GaAl5P6 [R3], neutral P vacancy (site 2 of 4), 48-atom cell, from the pure elements by DFT-HSE06 → ΔEf 4.78 eV
Hf4ZnN2 [P2_1/m], neutral Hf monovacancy (3-fold site), 28-atom host supercell, chemical potentials taken from the elemental phases by DFT-PBEsol → ΔEf 3.08 eV
indium bismuthide (InBi) [Cmce], neutral interstitial In, periodic cell with 32 atoms by HSEsol → electronic density of states near the Fermi level (within about 0.4 eV) 0.446 states/eV per atom
Y2Sc2Ag3Hg5 [P1] by GAM (remark: doubtful: it includes the strain energy of another functional's geometry) → mixing enthalpy with respect to C2/m YScAg4 and C2/m YScHg4 17.36 meV atom⁻¹